Computed values

ZrSSe (space group Cm), sheet, 2 layers
functional: r2SCAN
remark: doubtful
conduction band minimum below the vacuum level: 5.31 eV

(100)-oriented Na1 Sn2 surface (space group Fmmm), 11.6 Å film
functional: PBE
remark: doubtful: it includes the strain energy of another functional's geometry
surface formation energy: 0.22 J m⁻²

Al6As5P (space group Cm), (010) surface, 6.0 Å film
functional: r2SCAN
surface formation energy: 0.92 J m⁻²

Mg1 S3 Zn2 (space group Cm), neutral vacancy on the S sublattice (site 1 of 6), 36-atom cell, from the pure elements
functional: PBE
E_f: 3.77 eV

(111)-oriented L12 PtNi3 surface (space group Pm-3m), 8.4 Å film
functional: r2SCAN
remark: doubtful: it includes the strain energy of another functional's geometry
surface formation energy: 1.87 J m⁻²

(100)-oriented Ge2 Ni1 Pd1 surface (space group Pmn2_1), 3.5 Å film
functional: r2SCAN
workfunction: 5.01 eV

C6 Hf2 Nb1 Ta3 (space group Pm), neutral Hf-on-Ta antisite defect (site 3 of 3), 24-atom cell, from the pure elements
functional: SevenNet-0 (machine-learned potential)
E_f: -0.78 eV

C2 Si1 Sn1 (space group P3m1), neutral Sn-on-Si antisite defect (site 3 of 3), 36-atom cell
functional: PBEsol
average outward movement of the atoms coordinating the defect site: 0.200 Å
largest displacement of a host atom: 0.210 Å

Nb1 S4 Sc1 (space group P2/m)
functional: PBE+D3(BJ)
near-Fermi-level density of states (DOS, window half-width ≈ 0.2 eV): 0.133 states/eV per atom

S3 Se3 Sn2 Ti1 (space group P3m1), Ga on the Sn site (site 2 of 2), 1 in 8
functional: PBE+D3(BJ)
remark: doubtful
total spin magnetic moment of the cell: 0.447 μB
highest spin moment of any atom: 0.069 μB

half-Heusler NiMnSb (space group F-43m), neutral Sb vacancy, 24-atom cell
functional: PBEsol
average outward movement of the atoms coordinating the defect site: 0.017 Å
largest displacement of a host atom: 0.036 Å

Ge3C (space group P-6m2), (11-20) surface, 7.3 Å film
functional: r2SCAN
theoretical VBM–CBM gap: 0.18 eV

Al1 N4 Sc1 Y2 (space group P2/m), neutral vacancy on the Y sublattice (site 1 of 2), 32-atom cell
functional: PBEsol
remark: doubtful: the moment doesn't fit the electron count, so bands are partly filled on this k-mesh
total spin magnetic moment of the cell: 1.538 μB
highest spin moment of any atom: 0.129 μB

Al2 C3 Zr5 (space group C2/m), neutral B interstitial defect, 30-atom cell, from the pure elements
functional: PBE
remark: doubtful: it includes the strain energy of another functional's geometry
E_f: -0.16 eV

(100)-oriented Li1 Zr1 surface (space group P4/nmm), 6.0 Å film
functional: PBEsol
surface formation energy: 1.23 J m⁻²

(001)-oriented rock-salt sodium bromide surface (space group Fm-3m), 14.8 Å film
functional: PBEsol
surface formation energy: 0.14 J m⁻²
observed: surface energy 0.178 J/m² ((001) face, extrapolated to 0 K, cleavage or contact angle)